Simulation summary

beta-Ga2O3 (C2/m), Se on O's site, on the O site with 4 Ga neighbours at a mean 2.01 Å, net spin 0 μB at charge +4 and 1 μB at charge +3, in a metastable form at charge +3; DD-r2SCAN (remark: it has rearranged away from the named sites; one charge is never the lowest (negative U); an unsure charge correction); generalized coordinate change ΔQ, charge states +4/+3 4.00 amu^½ Å; peak atomic displacement for the +4/+3 charge-state pair 0.36 Å
Al7BN8 (Cm), interstitial Ag, an ordered alloy; DD-RSH-CAM (remark: a lower state may be missing; this method missed its lab check on levels); full width at half maximum of the emission band at 300 K for hole capture at charge 0 0.87 eV
interstitial O near the interface of amorphous HfO2 on amorphous InGaZnO4, 0.0 Å into the amorphous HfO2 from interface 1, bonded to 2 O at charge +2, bonded to 1 Ga + 1 Hf + 1 Zn at charge -2; r2SCAN (remark: one site in one model; includes a wider rearrangement of the stack; the defect moves or rebonds away from this site; not converged with the cell's size; its depth differs with its charge; the same calculation in HSE06 missed its lab check); thermodynamic charge-state transition energy (0/-2) measured from the valence band top of amorphous InGaZnO4 1.33 eV
bare zinc-blende ZnS(110), etch step CF3I(g) → CF3 (on 1 S) + I (on 1 Zn) (CF3I breaking its C-I bond), 1.22 nm² cell; transition-state theory on HSE06-D3(BJ)//r2SCAN+rVV10 (remark: not checked against measurements); log10 of the rate in s⁻¹ at which a free site reacts over the barrier with the gas at 1 Torr, 25 °C -25.4; log10 of the rate in s⁻¹ at which a free site reacts over the barrier with the gas at 1 Torr, 250 °C -13.8; log10 of the rate in s⁻¹ at which a free site reacts over the barrier with the gas at 1 Torr, 600 °C -7.5; log10(k/s⁻¹) from the adsorbed state at 25 °C -24.5; log10(k/s⁻¹) from the adsorbed state at 250 °C -8.6; log10(k/s⁻¹) from the adsorbed state at 600 °C -0.1
reactant-side complex (gas-phase protolysis, Sn(CH3O)2(CH3)2 + CH3OH → Sn(CH3O)3(CH3) + CH4), multiplicity = 1; ωB97X-D3(BJ); length of the Sn–C bond that is cleaved in the reaction 2.10 Å; tin-carbon bond order from Mayer analysis for the bond that the reaction breaks 1.10; length of the H–O bond that is cleaved in the reaction 0.98 Å; hydrogen-oxygen bond order from Mayer analysis for the bond that the reaction breaks 0.91; Sn–O distance (bond formed in the reaction) 2.75 Å; Mayer bond order of the new Sn–O bond made by the reaction 0.17
hydroxylated α-Al2O3(0001) slab bearing 15.3 bridging OH per square nanometer of surface, band of the bend of OH bonded to two Al (mixed with the bend of OH bonded to two Al and Ti; the 2nd highest in wavenumber of 3 such; one mode per cell) at the reacting site after the step O-SiMe3* + TiCl4 → O-TiCl3* + SiMe3Cl (earlier: SiMe3(NMe2) binds at O-H and loses NMe2 as HNMe2), 1.4 nm² per periodic cell; rev-vdW-DF2 (remark: such values missed their lab check in r2SCAN+rVV10; the product may have lower forms; less sure, as it couples to atoms that were held); harmonic vibrational frequency 839 cm-1
In-Zn-O in the amorphous phase (In:Zn at. ratio 1:2), Zn atom (bonded to 4 O and 1 H; to 5 O without the defect; 1.91 Å from the defect) at an O vacancy holding two H (charge +2; as one H on metal and a hydroxyl; the missing O was bonded to 2 In and 2 Zn; nearest metals In at 2.1 Å, Zn at 2.1 Å, Zn at 2.4 Å, In at 2.8 Å and Zn at 3.0 Å); r2SCAN (remark: such values missed their lab check; a learned potential made the glass); C_Q(⁶⁷Zn) 8.9 MHz; quadrupolar asymmetry 0.14
scission by HF(aq) with HCl(aq) of the Si–N bond in the Si(NHSiH3)F2-NHSiH3 cluster model of SiN_x, 3 extra explicit H2O, [preassociated etchant] = 1 M, associative mechanism; ωB97M-V/C-PCM//B3LYP-D4 (remark: this method missed its lab check); ΔG(TS3, Si–O formation) vs. separated reactants at 25 °C -19.8 kJ/mol; G_rel of the 4th intermediate (adduct, 25 °C, separated reactants as reference) -82.7 kJ/mol; ΔG‡ of TS4 (H transfer) measured from the separated reactants at 25 °C -67.7 kJ/mol; ΔG of the fifth intermediate (adduct) vs. separated reactants at 25 °C -71.6 kJ/mol; Gibbs free energy of the fifth transition state (Si–N bond cleavage) relative to the separated reactants at 25 °C -22.5 kJ/mol; Gibbs free energy of the product complex relative to the separated reactants at 25 °C -80.4 kJ/mol
vitreous As2Se3, reaction As-Se + H2 → As-H + H-Se of one molecule with one As-Se bond, at a single As–Se bond (length 2.52 Å) picked for a low-lying product, the As attacked having 3 Se bonded and the Se leaving having 2 As, angled 87° to the bond, TS; r2SCAN+rVV10 (remark: a learned potential made the glass); net atomic charge on the attacked As (Bader) 0.60 e; Bader charge q(Se) of the leaving atom -0.33 e; atoms-in-molecules (AIM) net charge of the molecule's attacking hydrogen -0.19 e; AIM charge on the hydrogen atom being transferred 0.08 e
cleavage of HCHO* into CH2* and O* on the (111) face of rhodium predosed with 2.5 Me-amd per square nanometre, 1.57 nm² cell, Me-amd: N,N'-dimethylacetamidinate; RPBE//rev-vdW-DF2 (remark: the clean surface's cell may differ in width); transition-state energy relative to that on the clean surface, both referenced to the gas phase 0.19 eV
interstitial Mo in densified vitreous SiO2, charge state q = +3, lowest-energy site per supercell, averaged over supercells; r2SCAN (remark: the glass is a bond-switching model); Bader charge of Mo 1.98 e; net spin magnetization 3 μ_B
amorphous In-Zn oxide (In:Zn = 5:1), O atom (bonded to 3 In; 2.16 Å from the defect) at interstitial H (charge -1; as a hydroxyl; nearest metals In at 2.4 Å, Zn at 2.5 Å, In at 2.7 Å, In at 2.9 Å and In at 2.9 Å); LAK on r2SCAN geometries (remark: such values missed their lab check; a learned potential made the glass; it may ionize in a larger cell; metals trap two of the electrons, and in HSE06 such forms are almost never as stable as charge +1); oxygen-17 quadrupolar coupling C_Q 4.07 MHz